DFT results

AgInSbS4 (space group Imma), Br substituting for S (next to 1 Ag, 1 In and 2 Sb), 1 in 16
functional: GGA-PBEsol
density of states within about 0.4 eV of the Fermi level: 0.301 states/eV per atom

Ag2CrGaF8 (space group Cmmm)
functional: PET-OMat-S (machine-learned potential)
volume: 15.1 Å³ per atom

monoclinic CsHSe (110) surface (space group P21/m, no. 11), 10.8 Å thick
functional: GGA-PBEsol
surface energy: 0.09 J/m²

monoclinic Ti5Ru8Al3 (space group P2/m, no. 10), neutral Ru-on-Al antisite defect (site 1 of 2), 32-atom supercell
functional: HSE
density of states within about 0.4 eV of the Fermi level: 0.320 states/eV per atom